Calculated properties

Nb₃SnPb₂O₉ (#65), applied [100]–[001] shear of +3.38% by PBEsol => electronic DOS in a window of about ±0.4 eV centered on the Fermi energy 0.355 states/eV per atom, elastic strain energy 0.846 meV per atom, shear stress 0.660 GPa
PdHf (#51), same cell size and shape as TiPd by r2SCAN => electronic DOS in a window of about ±0.4 eV centered on the Fermi energy 0.678 states/eV per atom
Cu₃FeC₆N₆ (#162), biaxial ε∥ = -1.5%, (112̄0) plane by PBEsol => electronic DOS in a window of about ±0.4 eV centered on the Fermi energy 0.491 states/eV per atom, DOS spin polarization near EF -33.68 %, maximum spin magnetic moment on a single atom 0.510 μ_B
Co₂W₄Nb₅Ta (#107) by MGGAC => electronic DOS in a window of about ±0.4 eV centered on the Fermi energy 0.837 states/eV per atom
ReLi₂Se₃ (#167) by LDA => electronic DOS in a window of about ±0.4 eV centered on the Fermi energy 0.513 states/eV per atom
Mn₂LaGeSi (#107), spin-polarized, FM by PBEsol+SOC => electronic DOS in a window of about ±0.4 eV centered on the Fermi energy 0.702 states/eV per atom, maximum spin magnetic moment on a single atom 1.899 μ_B, largest orbital moment magnitude on any atom 0.027 μ_B
PtFeTa₃ (#67) by PBEsol => electronic DOS in a window of about ±0.4 eV centered on the Fermi energy 0.869 states/eV per atom, DOS spin polarization near EF -10.37 %, maximum spin magnetic moment on a single atom 2.073 μ_B
Fe₃Cr₅Mn₃Si₅ (#160), biaxial ε∥ = +3%, (0001) plane by r2SCAN (remark: doubtful: the cells may be in different spin or electronic states, so their differences needn't come from the stated change) => electronic DOS in a window of about ±0.4 eV centered on the Fermi energy 0.588 states/eV per atom
CaTaNbIr3 (I4/mmm) by SCAN+rVV10 => electronic DOS in a window of about ±0.4 eV centered on the Fermi energy 0.735 states/eV per atom
Sc₂Y₃SiTe₅ (#12), biaxial ε∥ = +0.8%, (010) plane by N12 => electronic DOS in a window of about ±0.4 eV centered on the Fermi energy 0.328 states/eV per atom
Cu2ZnSnS3Se (Cc), +3% biaxial strain in the (001) plane by HSE06 => electronic DOS in a window of about ±0.4 eV centered on the Fermi energy 0.133 states/eV per atom
ReMoS₄ (#11) by r²SCAN+D3(BJ) => electronic DOS in a window of about ±0.4 eV centered on the Fermi energy 0.268 states/eV per atom
Ti6CrMn5 (Cmmm) by r2SCAN (remark: doubtful) => electronic DOS in a window of about ±0.4 eV centered on the Fermi energy 0.924 states/eV per atom, DOS spin polarization near EF -66.87 %, shear modulus (VRH average) 57.48 GPa, aggregate Young's modulus Y (VRH) 139.0 GPa, maximum spin magnetic moment on a single atom 2.712 μ_B, VRH Poisson's ratio 0.209
Re₄S₂Se₅Te (#156) by PBEsol => electronic DOS in a window of about ±0.4 eV centered on the Fermi energy 0.873 states/eV per atom, DOS spin polarization near EF 3.09 %, maximum spin magnetic moment on a single atom 0.257 μ_B
Fe₄Sb₅O₁₃ (#2), same cell size and shape as Fe₄As₅O₁₃ by mBEEF => electronic DOS in a window of about ±0.4 eV centered on the Fermi energy 0.187 states/eV per atom, DOS spin polarization near EF -99.86 %, maximum spin magnetic moment on a single atom 4.096 μ_B
Hf₃C₂Sb (#194), under biaxial strain of +1.5% in the (0001) plane, other dimensions fixed by BEEF-vdW => electronic DOS in a window of about ±0.4 eV centered on the Fermi energy 0.362 states/eV per atom, elastic strain energy 8.317 meV per atom, mean in-plane normal stress in the tension-positive convention 5.518 GPa